| Formula | Space group | System | Method | Remark | Ionization energy [eV] |
|---|---|---|---|---|---|
| AlAs | - | (10-10) film, about 14 Å thick | r²SCAN+rVV10 | - | 5.62 |
| zinc blende SiGe (110) surface | No. 216 | slab thickness 13.7 Å, H-passivated | HSE06@PBE | - | 4.76 |
| R8 Ge (11-20) surface | - | slab thickness 7.4 Å, H-passivated | PBE | - | 4.54 |
| In3PAs2 (11-20) surface | No. 156 | film 8.6 angstroms in thickness | LDA | - | 5.20 |
| AlBN2 (11-20) surface | No. 156 | film 4.3 angstroms in thickness | PBEsol+D3(BJ) | - | 5.01 |
| WMoO6 | No. 31 | freestanding sheet, 1 layer thick | LDA | doubtful | 8.45 |
| HfO2 (100) surface | No. 29 | film 10.5 angstroms in thickness | HSE06@PBE | - | 5.11 |
| CdTe | - | thin (10-10)-oriented layer, film thickness ~12 Å | LDA | - | 5.48 |